First-principles data

According to SevenNet-0 (machine-learned potential), Ni$_\text{Cu}$ (next to 1 Co, 1 Cu and 6 Sn) in trigonal CoAu$_2$Cu$_3$Sn$_6$ in P3m1 (1 in 9) has a substitution energy E$_{sub}$ of -0.48 eV.